We ran rev-vdW-DF2 on solid Ba(C5Me5)2(C4H13N3) (C4H13N3 has SMILES NCCNCCN) (ordered representation of a disordered molecular crystal, in space group C2/c, primitive cell containing 4 formula units) and found that its average length of the Ba–C bonds is 3.050 Å, its average length of the Ba–N bonds is 2.937 Å, its closest approach of carbon and hydrogen atoms in different molecules is 2.39 Å, its closest approach of hydrogen atoms in different molecules is 2.09 Å and its closest approach of carbon atoms in different molecules is 3.39 Å.